With transition-state theory on optB88-vdW//r2SCAN+rVV10, we obtain for (2,4-dimethylpentadienyl)(ethylcyclopentadienyl)ruthenium adsorbed on a full inhibitor layer of aniline (bound by aniline → C6H6N* + ½ H2; 5.4 per nm²), less one molecule per cell, on clean copper (111) surface (at a gas pressure of 10 Pa, in a 1.48 nm² simulation cell) (remark: not checked against measurements; with estimated vibrations) a base-10 logarithm of the equilibrium fractional coverage of the intact adsorbate at 250 °C, without reactions of -8.0.